First-principles data

optB88-vdW//rev-vdW-DF2 gives H adsorbed as a single atom on RhAl(110) with Al/Rh termination and 4.9 AlCl units per nm² preadsorbed (1.01 nm² cell) (remark: the same calculation in rev-vdW-DF2 missed its lab check on clean surfaces) a formation energy E$_f$ with respect to gaseous H$_2$ of -0.25 eV and a change in adsorption energy relative to the clean surface (positive = weaker binding) of 0.18 eV.
r²SCAN predicts that diffusion of the pair of substitutional P and a vacancy on Ni sites along the Σ7 (321)[-111] symmetric tilt grain boundary in CsCl-type NiAl (remark: not checked against measurements) has a defect segregation energy, E$_{seg}$, from the NiAl bulk to the boundary (negative for attraction) of -1.64 eV.
DD-PBE0 on HSE06 geometries predicts that the Al–F complex (Al$_\text{Ti}$–F$_\text{O}$) in anatase TiO$_2$ [I4$_1$/amd, no. 141] (charge +1, spin 1/2, about C1 symmetry, nucleus: Ti with 6 O at 1.84 to 2.07 Å, 2.07 Å from the atom with the most spin) (remark: a lower, rearranged state exists) has a ⁴⁷Ti isotropic hyperfine coupling constant of 3.05 MHz, an A$_{dip}$(⁴⁷Ti) (A∥ = A$_{iso}$ + 2A_dip) of -0.21 MHz, a ⁴⁷Ti quadrupolar coupling constant of 18.3 MHz and an integrated spin magnetization in the atom's Voronoi volume of -0.024 electrons.
r2SCAN+rVV10 gives the band of the antisymmetric Ge-H stretch of GeH2 bonded to two Ge (mixed with the Ge-H stretch of GeH2 bonded to Ge; one mode per cell) at the reacting site after the step Ge2H6(g) → Ge2H5* + H* (at the two atoms of one dimer (bare Ge and bare Ge)) on clean Si(001)-(2×1) surface (2.4 nm² cell) (remark: the product may have lower forms) an average length of the stretching bonds of 1.530 angstrom, a longitudinal interatomic force constant (Cartesian IFC) of the bond of 15.9 eV/Å² and a weight of the assigned motion in the band of 66 %.
r²SCAN predicts that an O atom (bonded to 1 In and 3 Zn; 3.01 Å from the defect) at an O vacancy holding one H (charge +1; as H on metal; the missing O was bonded to 1 In and 3 Zn; nearest metals In at 2.0 Å, Zn at 2.1 Å, Zn at 2.3 Å, Zn at 3.1 Å and Zn at 3.2 Å) in amorphous In-Zn oxide (In:Zn = 1:5) (remark: not checked against measurements; a learned potential made the glass; without the cell's charged background, about 0.2 eV higher per unit of positive charge; with the core hole its sign may differ) has an initial-state O 1s core-level shift (CLS) from the mean O binding energy in the defect-free film of 0.11 eV and an initial-state contribution to the O 1s binding energy shift, referenced to the same atom with no defect present of 0.03 eV.
PBEsol on rescaled r2SCAN geometries predicts that the Mn_Co–F_Co pair (with F off-center) in Co [Fm$\bar{3}$m, no. 225] (108-site supercell, 4.25 Å apart, on lattice sites 3.51 Å apart, sharing no host neighbours, F beside 4 Co) (remark: the same calculation in r2SCAN missed its lab check on indium's pairs in Cu and Ag; may include binding to the vacancy beside F) has a binding energy (positive for attraction) of -0.018 eV.
r2SCAN-D4//ωB97X-D3(BJ) gives Co(CH$_2$CHCH$_2$)(CO)$_3$ + SiCl$_4$ → CoCl(CO)$_3$ + SiCl$_3$CH$_2$CHCH$_2$ (gas-phase ligand exchange) (remark: not checked against measurements) a singlet TS enthalpy at 298 K with respect to the isolated reactants (step 1 of 2) of 169.6 kJ mol⁻¹.
r²SCAN predicts that an O atom (bonded to 2 Ga and 2 Zn; 2.70 Å from the defect) at an O vacancy holding two H (charge 0; as two H on metals; the missing O was bonded to 2 Ga and 1 Zn; nearest metals Ga at 1.7 Å, Ga at 1.9 Å, Zn at 2.0 Å, Zn at 3.0 Å and Ga at 3.1 Å) in amorphous GaZnO_x (Ga/Zn = 2/1) (remark: not checked against measurements; a learned potential made the glass; with the core hole its sign may differ) has an initial-state O 1s core-level shift (CLS) from the mean O binding energy in the defect-free film of 0.10 eV and an initial-state contribution to the O 1s binding energy shift, referenced to the same atom with no defect present of 0.13 eV.
PBE0-D3(BJ)//ωB97X-D3(BJ) predicts that the gas-phase ligand exchange Ni(acac)2 + SiH3N(CH3)2 → Ni(N(CH3)2)(acac) + SiH3OC(CH3)(CHC(CH3)(O)) (acac: acetylacetonate) (remark: not checked against measurements; a ground state's spin is unsure; a far lower saddle may exist) has a relative enthalpy of the triplet transition state for step 1 of 2 at 298 K (separated reactants = 0) of 47.0 kJ mol⁻¹.
rev-vdW-DF2 gives SiH$_2$I$_2$ adsorbed on the Si-terminated Mo$_3$Si(110) surface precovered with 8.9 Si atoms/nm² (1.35 nm² cell) (remark: this method missed its lab check on clean surfaces) an adsorption energy ΔE$_{ads}$ (exothermic negative) of -0.65 eV.
HSE06 on r2SCAN geometries predicts that an O atom (bonded to 2 In and 1 Zn; 3.13 Å from the defect) at an O vacancy (charge 0; the missing O was bonded to 1 In, 1 Ga and 1 Zn; nearest metals Ga at 1.7 Å, Zn at 1.8 Å, Zn at 2.6 Å, In at 2.9 Å and Ga at 3.7 Å) in non-crystalline In–Ga–Zn oxide with [In]:[Ga]:[Zn] = 2:1:2 (remark: such values missed their lab check; a learned potential made the glass) has a nuclear quadrupole coupling constant C_Q of ¹⁷O of 5.56 MHz.
HSE06 on r2SCAN geometries predicts that Mg_i in amorphous Si$_4$O$_5$N$_2$ (charge +1, Fermi level at mid-gap, mean over cells' lowest sites) (remark: not checked against measurements; a learned potential made the glass) has an insertion energy relative to an isolated Mg atom of -1.29 eV.
ωB97M-V//r2SCAN+rVV10 predicts that the reaction Si(OCH3)4* + 4 H* (on O) → Si vacancy holding 4 H + Si(OCH3)4(g) at a top Si atom (originally bonded to 4 O) on a-SiO$_2$, 1.4 free OH per square nanometre (1.45 nm² cell) (remark: not checked against measurements; a state may be metastable; another Si also takes a fifth neighbour, which the equation doesn't show; one patch of a glass that a learned potential made; the site is in a strained three-membered ring; the surface is metastable, as it has a lower form) has a desorption energy (E$_{des}$) of the etch product of 1.78 eV.
HSE06-D3(BJ)//r2SCAN+rVV10 predicts that the reaction SiH3* → SiH2* + H* (decomposition of an adsorbed fragment; the group's H moves to a surface Ga atom that is two bonds from its site, and its Si atom bonds to a surface As atom that is three or more bonds from its site) at two bonded surface atoms (Ga-SiH3 and As-H) on otherwise clean (110)-oriented GaAs surface (1.35 nm² cell) (remark: not checked against measurements) has a reaction energy ΔE of 0.17 eV and a ΔE to the best-site product found of 0.04 eV.
rev-vdW-DF2 gives S in a subsurface interstitial site of stepped Ru(10$\bar{1}$5) (1.0 S atoms/nm², most stable site 2.15 to 4.3 Å deep) (remark: a host atom moved far off its site; metastable, as a structure with a displaced host atom lies over 1 eV lower) a S vibrational frequency (lowest of three modes, frozen lattice) of 244 cm⁻¹, a middle of the three vibrational frequencies of S (host atoms fixed) of 305 cm⁻¹ and a vibrational wavenumber of S in the frozen host (highest of its three modes) of 556 cm⁻¹.
G0W0@ωB97X-D3(BJ)//ωB97X-D3(BJ) gives gaseous NHiPr (name: isopropylaminyl radical) (remark: not checked against measurements) a binding energy of occupied level 13, counted from the highest, with levels of like energy grouped of 24.2 eV, a binding energy of occupied level 14, counted from the highest, with levels of like energy grouped of 27.3 eV and a binding energy of occupied level 15, counted from the highest, with levels of like energy grouped of 28.1 eV.